Simulation summary

hexagonal KSrCO<sub>3</sub>F [No. 187], -2% (0001) biaxial strain
functional: PBEsol
energy relative to the unstrained structure: 5.382 meV/atom
average in-plane stress (tensile positive): -2.861 GPa

CaCd2P2 [P-3m1], +1% biaxial strain in the (0001) plane
functional: GLLB-SC
hole conductivity effective mass (directional harmonic mean): 0.301 m0